Computed values

When 6H-carborundum is calculated with a thermal average over PBEsol's bands (fitted to HSE06's, with spin-orbit coupling), the holes' conductivity mass on HSE06's bands is 1.272 mₑ.

When zinc-blende BP (F-43m) (carriers: both) is calculated with a thermal average over PBEsol's bands (fitted to HSE06's, with spin-orbit coupling), the holes' conductivity mass on HSE06's bands is 0.440 mₑ.

When SiP (P42/m) (carriers: holes) is calculated with a thermal average over PBEsol's bands (fitted to HSE06's), the holes' conductivity mass on HSE06's bands is 1.018 mₑ.

We ran a thermal average over PBEsol's bands (fitted to HSE06's, with spin-orbit coupling) on half-Heusler titanium cobalt antimonide (F$\bar{4}$3m) (carriers: holes) and found that its holes' conductivity mass on HSE06's bands is 1.139 mₑ.

When Mg3HgS4 (P-43m) is calculated with a thermal average over PBEsol's bands (fitted to HSE06's, with spin-orbit coupling), the holes' conductivity mass on HSE06's bands is 1.636 mₑ.

When LiZrPtIn (F$\bar{4}$3m) (carriers: holes) is calculated with a thermal average over PBEsol's bands (fitted to HSE06's, with spin-orbit coupling), the holes' conductivity mass on HSE06's bands is 0.894 mₑ.

We ran a thermal average over PBEsol's bands (fitted to HSE06's, with spin-orbit coupling) on ordered Ge$_{0.75}$Si$_{0.25}$ (P$\bar{4}$m2) and found that its holes' conductivity mass on HSE06's bands is 0.318 mₑ.

We ran a thermal average over PBEsol's bands (fitted to HSE06's, with spin-orbit coupling) on CdBe$_{3}$Se$_{4}$ (Pmn2$_{1}$) (carriers: holes) and found that its holes' conductivity mass on HSE06's bands is 0.580 mₑ.

When ZnBe$_{3}$Se$_{4}$ (Pmn2$_{1}$) (carriers: holes) is calculated with a thermal average over PBEsol's bands (fitted to HSE06's, with spin-orbit coupling), the holes' conductivity mass on HSE06's bands is 0.617 mₑ.

We ran a thermal average over PBEsol's bands (fitted to HSE06's, with spin-orbit coupling) on B3 beryllium selenide (carriers: holes) and found that its holes' conductivity mass on HSE06's bands is 0.568 mₑ.

When LiAl$_{3}$SnSb$_{2}$ (Imm2) (carriers: holes) is calculated with a thermal average over PBEsol's bands (fitted to HSE06's, with spin-orbit coupling), the holes' conductivity mass on HSE06's bands is 0.328 mₑ.

We ran a thermal average over PBEsol's bands (fitted to HSE06's) on pyrite-type tin(IV) oxide (Pa$\bar{3}$) and found that its holes' conductivity mass on HSE06's bands is 2.476 mₑ.

We ran a thermal average over PBEsol's bands (fitted to HSE06's) on WSeS (tungsten sulfide selenide) (P$\bar{6}$m2) (carriers: holes) and found that its holes' conductivity mass on HSE06's bands is 0.606 mₑ.

When Ga$_{2}$AlP$_{3}$ (P3m1) is calculated with a thermal average over PBEsol's bands (fitted to HSE06's, with spin-orbit coupling), the holes' conductivity mass on HSE06's bands is 0.565 mₑ.

When 2H-elemental silicon (carriers: holes) is calculated with a thermal average over PBEsol's bands (fitted to HSE06's, with spin-orbit coupling), the holes' conductivity mass on HSE06's bands is 0.441 mₑ.

When ordered W$_{0.5}$Mo$_{0.5}$Se$_{1.5}$S$_{0.5}$ (P3m1) (carriers: holes) is calculated with a thermal average over PBEsol's bands (fitted to HSE06's, with spin-orbit coupling), the holes' conductivity mass on HSE06's bands is 0.561 mₑ.

We ran a thermal average over PBEsol's bands (fitted to HSE06's, with spin-orbit coupling) on rhombohedral germanium(II) telluride (carriers: holes) and found that its holes' conductivity mass on HSE06's bands is 0.180 mₑ.

When HgCd$_{2}$BeTe$_{4}$ (P$\bar{4}$m2) (carriers: holes) is calculated with a thermal average over PBEsol's bands (fitted to HSE06's, with spin-orbit coupling), the holes' conductivity mass on HSE06's bands is 0.304 mₑ.

We ran a thermal average over PBEsol's bands (fitted to HSE06's, with spin-orbit coupling) on CuAu$_{2}$TaTe$_{4}$ (P$\bar{4}$2m) (carriers: holes) and found that its holes' conductivity mass on HSE06's bands is 0.350 mₑ.

When Cu3TaTe4 (P-43m) (carriers: holes) is calculated with a thermal average over PBEsol's bands (fitted to HSE06's, with spin-orbit coupling), the holes' conductivity mass on HSE06's bands is 0.446 mₑ.

We ran a thermal average over PBEsol's bands (fitted to HSE06's, with spin-orbit coupling) on SrZnOTe (P6$_{3}$mc) (carriers: holes) and found that its holes' conductivity mass on HSE06's bands is 0.350 mₑ.

We ran a thermal average over PBEsol's bands (fitted to HSE06's, with spin-orbit coupling) on B3 aluminium antimonide (carriers: holes) and found that its holes' conductivity mass on HSE06's bands is 0.391 mₑ.

When rhombohedral boron nitride (carriers: holes) is calculated with a thermal average over PBEsol's bands (fitted to HSE06's), the holes' conductivity mass on HSE06's bands is 0.893 mₑ.

When ScSbTe3 (Pnma) is calculated with a thermal average over PBEsol's bands (fitted to HSE06's, with spin-orbit coupling), the holes' conductivity mass on HSE06's bands is 0.651 mₑ.